* GaAs (space group F-43m, cubic), As on Ga's site at the Ga core of the Lomer edge dislocation, Burgers vector 1/2⟨110⟩, line along ⟨110⟩, glide plane (001), core structure: 5/7 ring, one defect per 16.0 Å of line: dielectric-dependent r²SCAN hybrid on r²SCAN geometries (remark: the same calculation in r2SCAN missed its lab check in Si; includes the potential of a charged line, which depends on the cell; the crystal between the cell's cores is strongly sheared) defect–dislocation binding energy (>0 attractive), Fermi level 47% up the band gap, core charge +2, bulk charge +1 1.96 eV
* InP (space group F-43m, cubic), Mn on In's site at the P core of the perfect 60° dislocation, Burgers vector 1/2⟨110⟩, line along ⟨110⟩, glide plane (111), core structure: glide set, with a 5/7 ring and a single period, one defect per 16.7 Å of line: HSE06 on r²SCAN geometries (remark: the same calculation in r2SCAN missed its lab check in Si; the core shifts or is rebuilt, so it depends on the defects' spacing) binding energy to the dislocation in charge state 0 (positive = attractive) 1.01 eV
* Si (space group Fd-3m, cubic), V on Si's site at the perfect screw dislocation, Burgers vector 1/2⟨110⟩, line along ⟨110⟩, core structure: glide set, reconstructed with a double period, one defect per 15.4 Å of line: r2SCAN (remark: this method missed its lab check) binding energy to the dislocation in charge state -1 (positive = attractive) 0.94 eV, binding energy to the dislocation in charge state 0 (positive = attractive) 1.14 eV